Calculated properties

yttrium-doped ZrO₂ in the polar Pca2_1 phase, Y on 12.5% of cation sites with compensating V_O on 3.12% of O sites, (001) film at -2% biaxial strain, one quasi-random Zr28Y4O62 cell, single domain, axis 1 the long one and 3 along the polarization as counted from fluorite; GGA-PBEsol (remark: not checked against measurements; a more distorted form of the stress-free polar phase is lower; linear only in small strains; functionals disagree widely); e33: 0.70 C m⁻²
polar orthorhombic (Pca21) ZrO2 with Sc on 6.25% of the cation sites and Cl on 3.12% of the anion sites, stress-free, one quasi-random Zr30Sc2O62Cl2 cell, single domain, axis 1 the long one and 3 along the polarization as counted from fluorite; LDA (remark: not checked against measurements); e33: -1.89 C m⁻²; e31: -1.31 C m⁻²; e32: -1.74 C m⁻²; e15: -0.23 C m⁻²; e24: 0.68 C m⁻²
sodium-doped Hf₀.₅Zr₀.₅O₂ in the polar Pca2_1 phase, Na on 6.25% of cation sites with compensating V_O on 4.69% of O sites, stress-free, one quasi-random Hf15Zr15Na2O61 cell, single domain, axis 1 the long one and 3 along the polarization as counted from fluorite; GGA-PBEsol (remark: not checked against measurements); e33: -0.66 C m⁻²; e31: 0.43 C m⁻²; e32: -1.38 C m⁻²; e15: 0.19 C m⁻²; e24: 0.69 C m⁻²
calcium-doped Hf₀.₇₅Zr₀.₂₅O₂ in the polar Pca2_1 phase, Ca on 3.12% of cation sites with compensating V_O on 1.56% of O sites, stress-free, one quasi-random Hf23Zr8CaO63 cell, single domain, axis 1 the long one and 3 along the polarization as counted from fluorite; r2SCAN+rVV10 (remark: not checked against measurements); e33: -1.36 C m⁻²; e31: -1.31 C m⁻²; e32: -1.53 C m⁻²; e15: -0.20 C m⁻²; e24: 0.61 C m⁻²
polar orthorhombic (Pca21) HfO2 with Ca on 3.12% of the cation sites and Mo on 3.12% of the cation sites, stress-free, one quasi-random Hf30CaMoO64 cell, single domain, axis 1 the long one and 3 along the polarization as counted from fluorite; HSE (remark: not checked against measurements); e33: -1.59 C m⁻²; e31: -2.88 C m⁻²; e32: -1.77 C m⁻²; e15: -0.45 C m⁻²; e24: 0.55 C m⁻²
Sn-doped wurtzite ZnO with Sn on 2.08% of cation sites and charge-compensating vacancies on 2.08% of cation sites, stress-free, one quasi-random Zn46SnO48 cell, single domain; r2SCAN+rVV10 (remark: not checked against measurements); e33: 1.51 C m⁻²; e31: -0.56 C m⁻²; e15: -0.49 C m⁻²; e31,f: -1.42 C m⁻²